Calculated properties

crystal  symmetry  case  method  remark  result
H/Ge(001)-(2×1)  -  reaction Si2H6(g) + H* → Si2H5* + H2(g) (exchange with a surface group; the molecule's Si atom gives one of its own H atoms to the leaving group, and takes the surface's) at a surface Ge atom, lateral cell area of 2.56 nm²  ωB97M-V//r²SCAN+rVV10 with a CCSD(T) cluster correction  not checked against measurements  barrier height referenced to the adsorbed state 2.41 eV; E$_{TS}$ relative to separated reactants 1.91 eV; reverse activation barrier measured from the adsorbed final state 2.49 eV; overall activation energy, largest rise from any state to a later one, with desorption included 2.41 eV
4H-SiC  P63mc  Be on Si's site next to N on C's site, 4H polytype, charge 0, spin 1/2, on the hexagonal site of C and the hexagonal site of Si, about Cs symmetry, nucleus: Si with 4 C at 1.86 to 1.89 Å, 1.86 Å from the atom with the most spin  DD-PBE0 on HSE06 geometries  -  integrated spin magnetization in the atom's Voronoi volume 0.002 electrons
amorphous Si2N2O with 1.7 NH2, 3.4 OH and 3.4 NH per nm²  -  etch step (*NH)2(*O)Si(OH) + HF(g) + NH3(g) → (*NH)(*O)SiF(OH) + *NH2 + NH3(g) (HF breaking the Si-N back bond, with NH3 as the proton's relay), at the Si that starts bonded to O at 1.62, O at 1.66, N at 1.70 and N at 1.73 Å, whose 1.73 Å bond breaks, 1.18 nm² cell  transition-state theory on RPBE//r²SCAN+rVV10  r2SCAN+rVV10 missed its lab check on barriers; a higher saddle may lie on the way; a proton is already shared or passed in the adsorbed state; its edge-sharing tetrahedra may be unusually reactive; one patch of a glass that a learned potential made; one site of one small amorphous model; the surface is metastable, as it has a lower form  base-10 logarithm of the first-order rate constant in s⁻¹ for reaction of the adsorbed reactant at 25 °C -11.7; base-10 logarithm of the first-order rate constant in s⁻¹ for reaction of the adsorbed reactant at 250 °C -1.1; base-10 logarithm of the first-order rate constant in s⁻¹ for reaction of the adsorbed reactant at 600 °C 4.5
the reactant complex of the gas-phase protolysis Cu(acac)2 + (CH3)3CNH2 → Cu((CH3)3CNH)(acac) + Hacac  -  doublet; Hacac: acetylacetone (enol), acac: acetylacetonate  ωB97M-V//ωB97X-D3(BJ)  not checked against measurements  relative enthalpy ΔH at 298 K (isolated reactants taken as zero) -55.5 kJ mol⁻¹
rutile GeO$_2$  P4$_2$/mnm, no. 136  N$_{O}$–Si$_{Ge}$ center, charge 0, spin 1/2, about C2v symmetry, nucleus: Ge with 6 O at 1.88 to 1.93 Å, 4.41 Å from the atom with the most spin  r²SCAN on HSE06 geometries  the isotropic part lacks core polarization  ⁷³Ge isotropic HF parameter a 1.47 MHz; ⁷³Ge anisotropic hf coupling A$_{aniso}$ (A∥ = A$_{iso}$ + 2A_aniso) 0.04 MHz
clean (100) facet of TiN  -  ordered monolayer of the alcohol C10H5F17O (R-OH → RO* + ½ H2, R = 1H,1H,2H,2H-perfluorodecyl), 3.74 molecules per square nanometre, with 2 in the computational cell  rev-vdW-DF2  this kind of calculation missed its lab check; such tilts were far too large  average tail tilt angle from the surface normal 26.5 degrees
Si(111), with one Cl on each top Si atom  -  etch step (*Si)2SiCl2 + F(g) → (*Si)SiCl2F + *Si• (F• breaking the Si-Si back bond; once the site has reacted with 1 Cl2), 1.15 nm² cell  HSE06-D3(BJ)//r²SCAN+rVV10  not checked against measurements; an adsorbed atom starts beneath the surface; includes the strain of a crowded layer  product energy relative to the isolated reactants, at the most favourable site found -4.50 eV
pristine (001) facet of m-ZrO$_2$  -  C atom (in C3H9Si; bonded to 3 H and Si; one of 3 alike) of reacted SiMe3Cl (split into C3H9Si (on O) and Cl (on Zr)), coverage 0.93 × 10¹⁴ cm⁻²  r²SCAN on r²SCAN+rVV10 geometries  the surface is metastable, as it has a lower form; other products may be lower  atoms-in-molecules (AIM) charge on C in the ground state -0.70 e; Bader atomic charge q(C) in the core-hole final state, hole charge counted -1.43 e; core-hole-induced increase in the adsorbate's Bader electron count (overestimates CT) 0.11; spread of initial-state C 1s binding-energy shifts over like sites (maximum minus minimum) 0.23 eV
reaction Mo((CH3)3CN)2(N(CH3)2)2* → Mo((CH3)3CN)(N(CH3)2)2* + (CH3)3CN* on Si-terminated Mo5Si3(110)  -  -  harmonic transition-state theory on RPBE//rev-vdW-DF2  the reactant is unbound in this method, so this means little  log₁₀ of the forward rate constant k$_f$ (s⁻¹) at 200 °C -12.4; log₁₀ of the forward rate constant k$_f$ (s⁻¹) at 300 °C -8.4; log₁₀ of the forward rate constant k$_f$ (s⁻¹) at 400 °C -5.5
a-Ga-Zn-O (cation ratio Ga:Zn = 1:1)  -  O atom (bonded to 4 Zn; 3.96 Å from the defect) at an O vacancy (charge +2; the missing O was bonded to 4 Zn; nearest metals Zn at 1.8 Å, Zn at 2.1 Å, Zn at 2.4 Å, Zn at 2.5 Å and Ga at 3.0 Å)  r2SCAN  such values missed their lab check; a learned potential made the glass  nuclear quadrupole coupling constant C_Q of ¹⁷O 3.14 MHz; asymmetry parameter of the nuclear quadrupole interaction 0.54
AlAs (F-43m) at a substitutional Si doping level of 6.8×10²⁰ cm⁻³ (Al-site dopant fraction x = 3.12%)  -  periodically repeated neutral dopants, lattice constants fixed at the undoped r2SCAN values, no SOC  r2SCAN  not checked against measurements  calculated band gap E$_g$ of the undoped host 1.807 eV
reaction N2H4* → 2 NH2* on Mo(110) precovered with 1.1 PhMe per nm²  -  lateral cell area: 1.75 nm²  rev-vdW-DF2  this method missed its lab check on clean surfaces' barriers; the clean surface's cell may differ in width  TS energy shift, covered minus clean surface, gas-referenced 0.20 eV
shorted capacitor of monoclinic (P21/c) ZrO2 (001) between Ni(001) electrodes  -  8-cation-plane film at the polar phase's lattice, twofold axis a ∥ the polar phase's long axis, fcc Ni strained to fit the film, abrupt single-domain  LDA on r²SCAN+rVV10 geometries  not checked against measurements  change in the capacitor's total energy on going from the polar film to this phase -53 meV per formula unit; part of the energy relative to the polar capacitor that comes from the two interfaces and the field -0.15 J m⁻²
amorphous In-Ga-Zn oxide (In:Ga:Zn = 1:4:1)  -  O atom (bonded to 2 Ga and 1 Zn; 2.52 Å from the defect) at an O vacancy holding two H (charge +2; as one H on metal and a hydroxyl; the missing O was bonded to 3 Ga and 1 Zn; nearest metals Ga at 1.8 Å, Ga at 2.0 Å, Ga at 2.4 Å, Zn at 2.7 Å and Ga at 3.5 Å)  r2SCAN  not checked against measurements; a learned potential made the glass; without the cell's charged background, about 0.2 eV higher per unit of positive charge; with the core hole its sign may differ  O 1s BE shift (initial state only) vs. mean O BE of the defect-free film 0.28 eV; O 1s binding energy shift in the initial-state approximation, relative to the same atom without the defect 0.37 eV
bare anatase TiO2(101)  -  F atom (bonded to C, and to Ti of the surface; one of 2 alike) of intact adsorbed hexafluorobutadiene, coverage 0.86 per nm²  HSE06 ΔSCF on r²SCAN+rVV10 geometries  not checked against measurements; at best metastable, as a reacted form is lower  F 1s core-level shift vs. gas-phase C$_4$F$_6$ (F bonded to C, F–C bond length 1.35 Å) -0.37 eV
SiH2CH3 adsorbed on Co/Si-terminated CoSi(100) precovered with 1.9 (EtCp) per nm²  -  1.56 nm² cell  rev-vdW-DF2  -  net Bader charge of the adsorbate 0.06 e; change in surface work function after adsorption -0.02 eV; top harmonic vibrational frequency of the adsorbed species 3009 cm-1
rhombohedral LaAlO$_3$  -  Mg$_{Al}$–N$_{O}$ center, charge +4, C1 symmetry, local vibrational mode: the 3rd highest of 4 found about its light atoms, mostly of atoms other than the defect's N and Mg  r2SCAN  -  modal KE fraction (O neighbour, 1.29 Å from defect N) 0.40; modal KE fraction (O neighbour, 1.30 Å from defect N) 0.40; kinetic energy distribution (KED) fraction for the N atom in the defect 0.09
cubic Sc$_2$O$_3$  -  Mg$_{Sc}$–N$_{O}$ center, charge 0, C1 symmetry, atom: the defect's N, with 1 O and 3 Sc as neighbours  r2SCAN  -  maximum eigenvalue of the atom's 3×3 on-site Hessian block (all other atoms frozen) 21.4 eV/Å²; on-site IFC (intermediate axis, other atoms fixed) 11.1 eV/Å²; lowest eigenvalue of the single-atom Hessian (all other atoms frozen) 6.79 eV/Å²
amorphous In-Zn oxide (In:Zn = 5:1)  -  O atom (bonded to 2 In and 1 Zn; 3.27 Å from the defect) at two interstitial H from a split H2 (charge 0; as one H on metal and a hydroxyl; the metals nearest to either H are In at 1.8 Å, Zn at 2.3 Å, Zn at 2.4 Å, In at 2.8 Å and In at 2.8 Å)  r2SCAN  not checked against measurements; a learned potential made the glass; with the core hole its sign may differ  O 1s BE shift (initial state only) vs. mean O BE of the defect-free film -0.47 eV; O 1s binding energy shift in the initial-state approximation, relative to the same atom without the defect -0.07 eV
abstraction reaction W(CH$_3$)$_6$ + CH$_3$ → W(CH$_2$)(CH$_3$)$_5$ + CH$_4$ in the gas phase  -  -  ωB97M-V//ωB97X-D3(BJ)  this method missed its lab check on transition metals' reaction enthalpies; a species has a lower, rearranged form  ΔH$_r$(T = 298 K) -33.4 kJ mol⁻¹; Gibbs free energy of reaction at 100 °C and 1 bar -38.8 kJ mol⁻¹; Gibbs free energy of reaction at 200 °C and 1 bar -39.7 kJ mol⁻¹; Gibbs free energy of reaction at 300 °C and 1 bar -40.5 kJ mol⁻¹; Gibbs free energy of reaction at 400 °C and 1 bar -41.2 kJ mol⁻¹
NbN  P-6m2, no. 187  tantalum impurity atoms dissolved, chemical potentials bounded by the elemental phases or spontaneous vacancy formation, competing compounds not considered  optB86b-vdW on r²SCAN geometries  not checked against measurements; the whole cell distorts, so it may depend on the cell's size; this route is in doubt  Nb-rich equilibrium activation enthalpy of interstitial diffusion, with its most stable site as the zero of energy 13.90 eV; N-rich equilibrium activation enthalpy of interstitial diffusion, with its most stable site as the zero of energy 16.57 eV
a-In-Zn-O (cation ratio In:Zn = 2:1)  -  O atom (bonded to 3 In and 1 Zn; 3.63 Å from the defect) at an O vacancy (charge 0; the missing O was bonded to 1 In and 2 Zn; nearest metals Zn at 1.7 Å, In at 1.8 Å, Zn at 2.4 Å, In at 3.5 Å and In at 3.5 Å)  r2SCAN  such values missed their lab check; a learned potential made the glass; includes a lasting rearrangement of the glass  nuclear quadrupole coupling constant C_Q of ¹⁷O 1.63 MHz; asymmetry parameter of the nuclear quadrupole interaction 0.36
interstitial oxygen in amorphous indium gallium oxide (In:Ga = 1:1)  -  site hosting a peroxo group at defect charge 0, one O having Ga and In neighbors at 2.00 and 2.16 Å respectively, its partner three In at 2.22, 2.34 and 2.53 Å  HISS  a learned potential made the glass; not checked against measurements, and a related check on crystals missed; a single hole may be bound too weakly; one site in one model; includes a lasting rearrangement of the glass  effective Hubbard correlation energy U of the defect -1.40 eV
lone Pt ad-atom on Au(100)  -  -  PBEsol  the same calculation in r2SCAN+rVV10 missed its lab check on metal adatoms  adsorption energy referenced to the isolated gas-phase atom (negative if bound) -5.169 eV
Ta$_2$N  P-31m, no. 162  interstitial phosphorus diffusion, resting state: P_N + kicked-out N  r²SCAN+rVV10 on rescaled r²SCAN geometries  not checked against measurements; the lowest interstitial has a host atom off its site, which may take a high barrier to reach; in the undisturbed crystal it would dissolve less, bind to vacancies more strongly and perhaps move faster; reaching this path from the most stable site may cost more  activation energy for migration in the (001) plane neglecting zero-point energy 2.61 eV; migration energy E$_m$ within the (001) plane including r2SCAN ZPE 2.58 eV
Sr-doped polar orthorhombic Hf$_{0.5}$Zr$_{0.5}$O$_2$ (Pca2₁) with Sr on 6.25% of cation sites and charge-compensating vacancies on 3.12% of O sites  -  (111) film, in-plane biaxial strain +2%, a single quasi-random Hf$_{15}$Zr$_{15}$Sr$_2$O$_{62}$ configuration, best (lowest) unconstrained path found for reversing P in 32 f.u.  HSE06 on r²SCAN+rVV10 geometries  -  calculated electronic band gap (at the transition state) 5.4 eV
Q³ α-cristobalite SiO$_2$(101) surface (4.9 SiOH nm⁻²)  -  band of the symmetric Si-C stretch of CH3 bonded to Si (mixed with the symmetric Si-O stretch of O bonded to two Si; one mode per cell) at the reacting site before the step O-SiMe3* + ZrCp(NMe2)3 → O-Zr(C5H5)(NMe2)2* + SiMe3(NMe2) (earlier: SiMe3(NMe2) binds at O-H and loses NMe2 as HNMe2), A$_{cell}$ = 1.6 nm²  rev-vdW-DF2  such values missed their lab check in r2SCAN+rVV10; less sure, as it couples to atoms that were held  vibrational frequency in the harmonic approximation 579 cm-1
AlH on the Al-terminated (110) surface of D0₂₃ ZrAl$_3$  -  -  rev-vdW-DF2  -  net Bader charge of the adsorbate 0.06 e; ΔΦ (after minus before adsorption) at one adsorbate per 1.47 nm² 0.09 eV; top harmonic vibrational frequency of the adsorbed species 1826 cm-1
abstraction reaction RuCl2(CO)3 + CH3 → RuCl(CO)3 + CH3Cl in the gas phase  -  -  ωB97M-V//ωB97X-D3(BJ) (ωB97X-V for some structures)  this method missed its lab check on activation energies  ΔH‡ (298 K, doublet path, vs. separated reactants) 11.8 kJ mol⁻¹
amorphous In-Ga-Zn oxide (In:Ga:Zn = 3:1:1)  -  O atom (bonded to 3 In and 1 Zn; 2.78 Å from the defect) at an O vacancy (charge 0; the missing O was bonded to 1 In and 2 Ga; nearest metals In at 1.4 Å, Ga at 1.8 Å, Ga at 2.3 Å, In at 3.5 Å and In at 3.5 Å)  r2SCAN  not checked against measurements; a learned potential made the glass; it may ionize in a larger cell; with the core hole its sign may differ  O 1s BE shift (initial state only) vs. mean O BE of the defect-free film -0.05 eV; O 1s binding energy shift in the initial-state approximation, relative to the same atom without the defect 0.08 eV
Si$_4$O$_5$N$_2$/Si(001)  -  Si atom (bonded to 4 Si at 2.33 to 2.47 Å; 4.1 Å from the defect's centre; 5.2 Å into the Si from the interface) at interstitial H (charge -1; 7.4 Å into the Si from the interface) in a stack  PBEsol ΔSCF on HSE06 geometries  atoms' shifts narrowly missed their lab check; one small model of the interface; the frozen core made Si's shifts 12% too large in test molecules  Si 2p XPS chemical shift from the mean binding energy inside the defect-free silicon -0.73 eV; Si 2p initial-state shift with respect to the average binding energy in the interior of the silicon without the defect -0.66 eV; final-state contribution to the Si 2p core-level shift relative to the mean line inside defect-free Si -0.07 eV
metathesis reaction GeCl$_3$CH$_3$ + Al(CH$_3$)$_3$ → GeCl$_2$(CH$_3$)$_2$ + Al(CH$_3$)$_2$Cl in the gas phase  -  -  ωB97X-D3(BJ)  -  ΔS of reaction at 1 bar and 298 K 6.7 J/(mol K); vibrational zero-point term in Δ$_r$H 5.1 kJ mol⁻¹